Q: What does DFT-r2SCAN give for AuHf30SbC15TeBr28 (Cm) (remark: the magnetic order is undecided)?
A: The magnetic moment per atom is 0.03 μ_B/atom.

Task: estimate the r2SCAN+rVV10 result for MgIn2Se2S2 (R-3m).
Answer: magnetic moment per atom 0.00 μ_B/atom